{"formula": "the gas-phase reaction SiF(CH3)3 → C2H6 + SiFCH3", "xc": "optB88-vdW//PBE0-D3(BJ)", "remark": "not checked against measurements", "reaction enthalpy at 298 K [kJ/mol]": 234.9}
{"formula": "gas-phase addition of Si2H6 to MoO2F2 to form MoO(SiH3O)(SiH3)F2", "xc": "CCSD(T)//ωB97X-D3(BJ)", "remark": "not checked against measurements", "enthalpy of reaction at 298 K [kJ/mol]": -55.1}
{"formula": "gas-phase reaction CH3NCHC(CH2)OH → CH3NCHCCH + H2O", "xc": "ωB97M(2)//PBE0-D3(BJ)", "remark": "not checked against measurements", "reaction enthalpy at 298 K [kJ/mol]": 152.2}
{"formula": "the gas-phase reaction W(NEt2)6 → W(NHEt)(NEt2)5 + C2H4", "xc": "ωB97M-V//PBE0-D3(BJ)", "remark": "not checked against measurements", "reaction enthalpy at 298 K [kJ/mol]": 41.6, "reaction free energy at 298 K and 1 bar [kJ/mol]": -15, "reaction free energy at 500 K and 1 bar [kJ/mol]": -54, "reaction free energy at 700 K and 1 bar [kJ/mol]": -93}
{"formula": "gas-phase oxidative addition IrCp(CO) + SiH2Cl2 → Ir(SiH2Cl)CpCl(CO)", "xc": "PBE0-D3(BJ)//ωB97X-D3(BJ)", "remark": "the same calculation in ωB97M-V missed its lab check on transition metals' reaction enthalpies; strong spin-orbit coupling is left out", "enthalpy of reaction at 298 K [kJ/mol]": -218.1}
{"formula": "gas-phase reaction InH2(NEt2) → InH2(NHEt) + C2H4", "xc": "r2SCAN-D4//PBE0-D3(BJ)", "remark": "not checked against measurements", "reaction enthalpy at 298 K [kJ/mol]": 78.4}
{"formula": "the gas-phase reaction Ag(acac) + H2O → Ag(OH) + Hacac", "case": "acac: acetylacetonato", "xc": "ωB97M-V//PBE0-D3(BJ)", "remark": "not checked against measurements", "reaction enthalpy at 298 K [kJ/mol]": 92.9, "reaction free energy at 298 K and 1 bar [kJ/mol]": 85, "reaction free energy at 500 K and 1 bar [kJ/mol]": 79, "reaction free energy at 700 K and 1 bar [kJ/mol]": 72}
{"formula": "gas-phase reaction WCl5 + B(OH)(OSiH3)2 → W(OB(OSiH3)2)Cl4 + HCl", "case": "second reactant: a molecular model of boron's hydroxyl; surface modeled: silica", "xc": "PBE0-D3(BJ)//ωB97X-D3(BJ)", "remark": "not checked against measurements; strong spin-orbit coupling is left out", "enthalpy of reaction at 298 K [kJ/mol]": -14.7}
{"formula": "gas-phase reaction Zn(C2H5)(acac) → Zn(C2H5)(CH3) + CH3C(O)CHCO", "case": "acac: acetylacetonate", "xc": "CCSD(T)//PBE0-D3(BJ)", "remark": "not checked against measurements", "reaction enthalpy at 298 K [kJ/mol]": 229.1}
{"formula": "the gas-phase reaction SiH2I2 + HF → SiHFI2 + H2", "xc": "PBE0-D3(BJ)", "reaction enthalpy at 298 K [kJ/mol]": -107.6, "reaction entropy change at 298 K, 1 bar [J/(mol K)]": -18}
{"formula": "insertion channel of the gas-phase SiCl2 + TaF5 reaction leading to Ta(SiCl2F)F4", "xc": "PW6B95-D3(BJ)//ωB97X-D3(BJ)", "remark": "the same calculation in ωB97M-V missed its lab check on transition metals' reaction enthalpies", "enthalpy of reaction at 298 K [kJ/mol]": -100.2}
{"formula": "gas-phase reaction RuHF5 → RuF4 + HF", "xc": "r2SCAN-D4//PBE0-D3(BJ)", "remark": "not checked against measurements; a species has a lower, rearranged form", "reaction enthalpy at 298 K [kJ/mol]": -161.6}
{"formula": "the gas-phase reaction N(CH3)3 → N(CH3)2 + CH3", "xc": "r2SCAN+rVV10//PBE0-D3(BJ)", "reaction enthalpy at 298 K [kJ/mol]": 291.9}
{"formula": "gas-phase reaction CH2CHNCH2 → CH2CNCH2 + H", "xc": "PBE0-D3(BJ)", "remark": "not checked against measurements", "reaction enthalpy at 298 K [kJ/mol]": 376.9, "ΔS at 298 K and 1 bar [J/(mol K)]": 125}
{"formula": "gas-phase reaction SiF2(CH3)2 → C2H6 + SiF2", "xc": "ωB97M-V//PBE0-D3(BJ)", "remark": "not checked against measurements", "reaction enthalpy at 298 K [kJ/mol]": 202.3}
{"formula": "the gas-phase reaction AlCl2(NHEt) → AlHCl2 + HN=CHMe", "xc": "CCSD(T)//PBE0-D3(BJ)", "remark": "not checked against measurements", "reaction enthalpy at 298 K [kJ/mol]": 179.1}